First-principles data

crystal, functional, remark, migration barrier of the Bi_Cu–V_Cu complex in the [1-10] direction [eV], migration barrier of the Bi_Cu–V_Cu complex in the [33-2] direction [eV]
Bi diffusion along the Σ11 (113)[1-10] symmetric tilt grain boundary in fcc Cu, PBEsol, the same calculation in r2SCAN missed its lab check, 1.31, 1.50